Simulation summary

When YInGa$_4$N$_6$ (space group #8) (+3.6% biaxial strain in the (010) plane, other dimensions held) is calculated with GFN1-xTB (tight binding), the energy relative to the unstrained structure is 20.38 meV/atom and the average in-plane stress (tensile positive) is 6.652 GPa.
When NaBiS2 (space group R-3m) (+1.6% biaxial strain in the (0001) plane, other dimensions held) is calculated with DFT-LDA, the energy relative to the unstrained structure is 4.542 meV/atom and the average in-plane stress (tensile positive) is 1.909 GPa.
We ran r²SCAN on HfGe$_3$O$_8$ (space group #65) (-3.6% biaxial strain in the (001) plane) (remark: doubtful) and found that its energy relative to the unstrained structure is 37.38 meV/atom.
We ran GGA-PBEsol on 14H-SiC (+1.6% uniaxial strain along [11-20], other dimensions held) and found that its energy relative to the unstrained structure is 3.918 meV/atom and its uniaxial tensile stress (negative in compression) is 7.557 GPa.
We ran SevenNet-l3i5 (machine-learned potential) on SbAs (space group #160) (+3% shear strain between [11-20] and [0001]) and found that its energy relative to the unstrained structure is 1.554 meV/atom and its τ$_{shear}$ is 0.619 GPa.
We ran GGA-PBEsol on ZrTi$_3$O$_8$ (space group #6) (-1% uniaxial strain along [100]) and found that its energy relative to the unstrained structure is 0.230 meV/atom and its uniaxial tensile stress (negative in compression) is -0.354 GPa.
When wurtzite SiGe (+3.6% biaxial strain in the (0001) plane, other dimensions held) is calculated with vdW-DF-cx, the energy relative to the unstrained structure is 32.52 meV/atom and the average in-plane stress (tensile positive) is 6.132 GPa.
We ran rigid-ion Morse (force field) on NiAs-type BaO (space group P63/mmc) (+0.5% biaxial strain in the (0001) plane) and found that its energy relative to the unstrained structure is 0.340 meV/atom and its average in-plane stress (tensile positive) is 0.516 GPa.
When ZrCo$_6$Ge$_3$Si$_3$ (space group #187) (-1% biaxial strain in the (0001) plane) is calculated with SevenNet-l3i5 (machine-learned potential), the energy relative to the unstrained structure is 2.765 meV/atom and the average in-plane stress (tensile positive) is -3.559 GPa.
When PbAl2HfO6 (space group Imm2) (-3% biaxial strain in the (010) plane) is calculated with MACE-MPA-0 (machine-learned potential), the energy relative to the unstrained structure is 18.69 meV/atom and the average in-plane stress (tensile positive) is -9.219 GPa.
When HfZr$_2$VN$_4$ (space group #99) (+1% biaxial strain in the (001) plane) is calculated with MACE-MPA-0 (machine-learned potential), the energy relative to the unstrained structure is 3.354 meV/atom and the average in-plane stress (tensile positive) is 4.604 GPa.
We ran Stillinger-Weber (force field) on Cd$_3$HgTe$_4$ (space group #8) (+2% biaxial strain in the (100) plane, other dimensions held) and found that its energy relative to the unstrained structure is 8.163 meV/atom and its average in-plane stress (tensile positive) is 1.865 GPa.
We ran SevenNet-l3i5 (machine-learned potential) on La$_2$YLuO$_6$ (space group #156) (-2% biaxial strain in the (0001) plane) and found that its energy relative to the unstrained structure is 8.973 meV/atom and its average in-plane stress (tensile positive) is -4.944 GPa.
When Ag$_2$Cu$_3$NiSn$_2$ (space group #6) (-1.5% biaxial strain in the (100) plane) is calculated with PET-OMat-S (machine-learned potential), the energy relative to the unstrained structure is 2.049 meV/atom and the average in-plane stress (tensile positive) is -1.389 GPa.
We ran GFN1-xTB (tight binding) on AlInGa4P4As2 (space group Cm) ((100) plane strained biaxially by +2%, remaining dimensions unchanged) and found that its energy relative to the unstrained structure is 8.996 meV/atom and its average in-plane stress (tensile positive) is 2.986 GPa.
We ran DFT-LDA on cubic CsO$_4$Cl (+2.4% biaxial strain in the (001) plane) and found that its energy relative to the unstrained structure is 2.441 meV/atom and its average in-plane stress (tensile positive) is 0.965 GPa.